* Heusler SnCo2V (110), 4.3 Å film: PW91 magnetic moment per atom 0.02 μ_B/atom
* orthorhombic FeLiF4 (Cmmm): DFT-PBE (remark: not the ground state; without LO-TO splitting) highest optical phonon frequency at Γ 514 cm^-1